Calculated properties

With hybrid DFT (HSE06), we obtain for Zn incorporated on the Al sublattice complexed with an Al vacancy in AlN (charge 0, spin 1, about Cs symmetry, nucleus: N with 3 Al at 1.88 to 1.90 Å, 3.55 Å from the atom with the most spin, mean of 2 alike) (remark: the ground state is unsure; may be spin-contaminated) a principal ¹⁴N hyperfine value (smallest in size) of -5.82 MHz, a principal ¹⁴N hyperfine value (middle in size) of -6.05 MHz, a principal ¹⁴N hyperfine value (largest in size) of 50.6 MHz and a core-polarization part of the isotropic ¹⁴N hyperfine coupling of -18.7 MHz. With hybrid DFT (HSE06), we obtain for S incorporated on the N sublattice complexed with a B vacancy in BN (space group F-43m) (charge -1, spin 1/2, about C3v symmetry, nucleus: N with 4 B at 1.57 Å, 2.87 Å from the atom with the most spin, mean of 3 alike) a principal ¹⁴N hyperfine value (smallest in size) of 2.97 MHz, a principal ¹⁴N hyperfine value (middle in size) of 2.97 MHz, a principal ¹⁴N hyperfine value (largest in size) of 6.25 MHz and a core-polarization part of the isotropic ¹⁴N hyperfine coupling of -0.95 MHz.